First-principles data

Task: estimate the RPBE//rev-vdW-DF2 result for the dissociation of adsorbed N$_2$O into adsorbed N$_2$ and O on Ru(0001) at an EtCp precoverage of 1.9 nm⁻² (cell cross-section 1.59 nm^2) (remark: not checked against measurements).
Answer: ΔE of reaction with adsorbates at infinite separation -2.60 eV

Q: What does ωB97X-D3(BJ) give for gaseous HfBr4 (name: hafnium tetrabromide)?
A: The q$_{Hirshfeld}$(Hf) is 0.53 e and the Hirshfeld atomic charge of each Br is -0.13 e.

Task: estimate the B2GP-PLYP-D3(BJ)//ωB97X-D3(BJ) result for the gas-phase dissociative electron attachment e⁻ + ZnCl(dmae) → Zn(dmae)⁻ (rearranged) + Cl (dmae: 2-dimethylaminoethoxo) (remark: not checked against measurements).
Answer: thermochemical threshold at 0 K 3.49 eV

Task: estimate the scalar-relativistic Hartree-Fock result for an isolated pair of neutral F and Ca atoms (lowest electronic state found, relative to the separate atoms) (remark: not checked against measurements).
Answer: potential energy of interaction with the atoms 0.125 Å apart 9169.4 eV, potential energy of interaction with the atoms 0.15 Å apart 6737.7 eV, potential energy of interaction with the atoms 0.2 Å apart 3932.0 eV, potential energy of interaction with the atoms 0.25 Å apart 2461.8 eV, potential energy of interaction with the atoms 0.3 Å apart 1639.5 eV and potential energy of interaction with the atoms 0.35 Å apart 1153.8 eV

Q: What does HISS give for platinum on the silicon site in α-quartz SiO$_2$ [#154] (N↑ − N↓ equivalent to 1 μB at q = -3 and 0 μB at q = -4) (remark: one charge is never the lowest (negative U); an unsure charge correction; one vibration describes it poorly; such values missed their lab check)?
A: The Huang-Rhys parameter for charge state -3, from the relaxed geometry of charge state -4 is 43, the effective vibrational energy ħΩ of the charge -3 state along the -3/-4 configuration coordinate is 30 meV, the Huang-Rhys parameter for charge state -4, from the relaxed geometry of charge state -3 is 59, the effective vibrational energy ħΩ of the charge -4 state along the -3/-4 configuration coordinate is 19 meV and the luminescence band width at 0 K for capture of a hole by the defect with charge -4 is 0.57 eV.

Task: estimate the RPBE ΔSCF on r²SCAN+rVV10 geometries result for an F atom (bonded to Ir of the surface) of adsorbed atomic F on Ir(111), with a quarter layer of O in fcc hollows (2×2) (coverage 0.98 per nm²) (remark: not checked against measurements).
Answer: BE(F 1s) + Φ(adsorbate-free surface) − BE(F 1s, F bonded to H in HF gas) -6.88 eV

Task: estimate the RPBE on rescaled rev-vdW-DF2 geometries result for Ag in place of one Al atom 4.3 Å below the Al/Rh-terminated RhAl(110) surface (remark: the same calculation in rev-vdW-DF2 missed its lab check on pure metals).
Answer: substitutional formation energy E$_{form}$ (Ag supplied by solid silver, Al removed to solid aluminum) 2.75 eV

Task: estimate the r²SCAN on r²SCAN+rVV10 geometries result for the reaction B-O + HF → B-F + H-O of one molecule with one B-O bond in BPSG with an atomic ratio B:P:Si = 3:2:14 (modeled as Si$_{28}$B$_6$P$_4$O$_{75}$) (single representative site, bond length 1.36 Å, bond angle 127° at the leaving O, nearest neighbors 3 O for the attacked B and 1 B and 1 Si for the leaving O) (remark: the same calculation in r2SCAN+rVV10 missed its lab check on reaction energies; the glass is a bond-switching model; the attacked bond doesn't fully break).
Answer: net reaction energy E$_{rxn}$ (reference: molecule in vacuum and empty glass matrix, negative values favorable) -0.21 eV

Task: estimate the PBEsol + non-self-consistent spin-orbit coupling result for a free-standing 0.78 nm thick (100) film of Pt [Fm-3m] (4 atomic layers, 300 K, current along [001]) (remark: not checked against measurements).
Answer: ballistic-limit G/W (chemical potential shift Δμ = -0.2 eV) 11.9 G₀/nm, ballistic-limit G/W (chemical potential shift Δμ = -0.1 eV) 12.1 G₀/nm, ballistic-limit G/W (chemical potential shift Δμ = +0.1 eV) 12.6 G₀/nm and ballistic-limit G/W (chemical potential shift Δμ = +0.2 eV) 11.1 G₀/nm

Task: estimate the PBE0-D3(BJ)//ωB97X-D3(BJ) result for the gas-phase DEA reaction e⁻ + PH → P⁻ + H (remark: not checked against measurements).
Answer: thermochemical threshold at 0 K 2.29 eV

Q: What does DFT-LDA give for polar orthorhombic (Pca21) ZrO2 with Al on 6.25% of the cation sites and F on 3.12% of the anion sites (stress-free, one quasi-random Zr30Al2O62F2 cell, uniform polarization reversal through the tetragonal structure) (remark: the same calculation in r2SCAN+rVV10 missed its lab check; real films switch at far lower fields)?
A: The ideal coercive field from the steepest point of the switching energy profile, forward is 11.0 MV/cm and the backward intrinsic coercive field (maximum-slope estimate from the switching path) is 7.0 MV/cm.

Task: estimate the transition-state theory on HSE06-D3(BJ)//r²SCAN+rVV10 result for the reaction O-H* + AlMe2(OiPr) → O-AlMe2* + iPrOH (AlMe2(OiPr) = isopropoxodimethylaluminium) on Cu$_2$O(100) with a bridging OH density of 5.6 nm⁻², as a model of the native oxide on Cu (surface cell area 1.43 nm², p = 10 Pa) (remark: r2SCAN+rVV10 missed its lab check on sticking probabilities; includes a rearrangement of the surface).
Answer: Arrhenius activation energy of the reaction from the adsorbed state at 250 °C 0.39 eV and log10(k/s⁻¹) from the adsorbed state at 250 °C 9.7

Task: estimate the rev-vdW-DF2 result for Re on Ti's site in free-standing monolayer TiS3 (remark: a shallow level, mostly set by the cell's size; depends on the cell's size; such values missed their lab check).
Answer: transition level ε(1+/0) measured from the VBM 0.07 eV, donor ionization energy (1+/0) 0.23 eV and charge-state transition energy E(+1/0) on the absolute vacuum scale -5.51 eV

Task: estimate the ωB97M-V//PBE0-D3(BJ) result for the gas-phase reaction PH2(NCO) → PH2 + NCO (remark: not checked against measurements).
Answer: bond dissociation enthalpy, ΔH_298 352.1 kJ/mol, reaction Gibbs energy, Δ$_r$G, at T = 298 K and p = 1 bar 308 kJ/mol, reaction Gibbs energy, Δ$_r$G, at T = 500 K and p = 1 bar 276 kJ/mol and reaction Gibbs energy, Δ$_r$G, at T = 700 K and p = 1 bar 245 kJ/mol

Task: estimate the HSE06 ΔSCF on r²SCAN+rVV10 geometries result for a Cl atom (in Cl5Si2; bonded to Si; one of 5 alike) of reacted Si2Cl6 (split into Cl5Si2 (on O) and Cl (on Ga)) on am-InGaZnO$_4$ with a surface OH concentration of 6.9 per nm² (adsorption density 0.86 nm⁻²) (remark: its lab check passed, but had no case like this; one small patch, and a learned potential made the glass; the surface is metastable, as it has a lower form; other products may be lower).
Answer: Cl 2p3/2 XPS peak position on a binding-energy scale zeroed at the adsorbate-free surface's vacuum level and calibrated with one measured line 205.08 eV

Task: estimate the r²SCAN+rVV10 result for AlN in the flat-layer P6_3/mmc-type hexagonal structure (planarity imposed), 16.7% of cation sites occupied by La (on a wurtzite-phase (0001) template at +2% epitaxial strain, single quasirandom Al$_{40}$La$_8$N$_{48}$ supercell) (remark: not checked against measurements).
Answer: total energy difference with respect to the wurtzite-phase film 351.6 meV per formula unit